Calculated properties

the Be₂Cu₂Rh (0 0 1) surface (P2/m) was studied in PET-MAD, where its transition-state energy for splitting N2 by a learned potential, which relaxed the structures equals 1.13 eV, its adsorption energy of whole N2 by a learned potential, which relaxed the structures equals -0.26 eV and its energy of N2's fragments side by side by a learned potential, which relaxed the structures equals -1.21 eV.
the ReZrSi (112̄1) surface (P6̄2m) was studied in PET-MAD, where its transition-state energy for splitting N2 by a learned potential, which relaxed the structures equals -0.87 eV, its adsorption energy of whole N2 by a learned potential, which relaxed the structures equals -1.71 eV and its energy of N2's fragments side by side by a learned potential, which relaxed the structures equals -3.37 eV.